Calculated properties

## BiO2 (No. 15)
r²SCAN+rVV10 results
bulk modulus: 93 GPa

## Sn2OF2 (No. 12)
HSE06+D3 results
calculated least direct gap: 3.35 eV
density: 5.35 g/cm³
energy above competing phases: 22 meV/atom
experiment: density = 5.11 g/cm³ (single crystal, measured density)

## MgIr2O6 (P42/mnm)
DFT-r2SCAN results
spin polarisation of a current along its best direction: 0.0 %
largest altermagnetic splitting: 0.00 eV
mean altermagnetic splitting: 0.000 eV

## orthorhombic InS
r²SCAN+rVV10 results
bulk modulus: 34 GPa